First-principles data

* Ba$_{2}$TiS$_{3}$Se(010) surface (Immm), 4.9-Å-thick slab: HISS electron affinity χ 2.9 eV
* ZnCd5SnO8 (Immm): SevenNet-l3i5 (machine-learned potential) highest Γ-point phonon frequency of the simulation cell 503.9 1/cm
* PtCuZn$_{3}$(001) surface (C2/c), 8.7-Å-thick slab: HISS (remark: doubtful: it includes the strain energy of another functional's geometry) specific surface energy 1.1 J/m2
* tetragonal perovskite CsSrCl$_{3}$(100) surface, 15.5-Å-thick slab: PBEsol+D4+SOC specific surface energy 0.3 J/m2